Calculated properties

Crystal, Functional, Length of the new tungsten–nitrogen bond in the first reaction product [Å], Mayer bond order of the first product's new tungsten–nitrogen bond, Hirshfeld atomic charge of tungsten in product 1 [e], Length of the new H-H bond in the second product [Å], Mayer bond order of the newly formed hydrogen–hydrogen bond in the second product
gas-phase protolysis WH2Cp2 + N2H4 → WH(NH2NH)Cp2 + H2, ωB97X-D3(BJ), 2.05, 1.10, 0.31, 0.76, 1.00